Computed values

Crystal & Symmetry & Functional & Electron mass (along b) [m_e] & Electron mass (along a) [m_e] & Electron mass (normal to the ab plane) [m_e] \\
\hline
Tl$_{3}$NdSm$_{2}$S$_{6}$ & No. 12 & r2SCAN+rVV10 & 0.60 & 0.61 & 7.9 \\